{"formula": "tetragonal BeZnS2", "sg": "P-4m2", "case": "+1.5% uniaxial strain along [001]", "xc": "PBEsol", "remark": "without LO-TO splitting", "highest-frequency Γ mode without LO–TO splitting [cm-1]": 569}
{"formula": "hexagonal KIF2", "sg": "P63/mmc", "xc": "PBEsol+D3(BJ)", "calculated band gap [eV]": 1.34}
{"formula": "tetragonal YSi2NbO8", "sg": "I-4", "xc": "r2SCAN", "remark": "without LO-TO splitting", "highest-frequency Γ mode without LO–TO splitting [cm-1]": 873}
{"formula": "cubic NiSnGe", "sg": "F-43m", "xc": "optB88-vdW", "bulk modulus B_0 [GPa]": 90}
{"formula": "CoCuAu8", "sg": "Cmmm", "xc": "LDA", "remark": "not the ground state", "spin polarization around the Fermi energy [%]": -66.41, "largest on-site spin moment [Bohr magnetons]": 1.497}
{"formula": "trigonal SrV2PdS8", "sg": "P-3", "xc": "r2SCAN+D3(BJ)", "frequency of the lowest Γ-point optical mode (negative values denote imaginary frequencies) [cm-1]": 48.36}
{"formula": "rhombohedral Zn2InGa3O8", "sg": "R-3m", "xc": "r2SCAN+D4", "mean atomic volume [Å^3/atom]": 10.8}
{"formula": "PbHfO3", "sg": "R-3", "xc": "r2SCAN", "remark": "doubtful: two programs disagree under PBEsol", "unit cell dimension c [angstrom]": 19.96}